First-principles data

bismuth magnesium oxide (Bi2MgO4) (space group R-3m, no. 166); HSE06; calculated least direct gap: 2.50 eV; calculated band gap with spin-orbit coupling: 1.75 eV
ordered HgGe0.5Si0.5P2 (space group I-42m, no. 121), face: (0 0 1); r2SCAN+rVV10 (remark: with most of the surface rearranged); share of the equilibrium shape on {001}: 13 %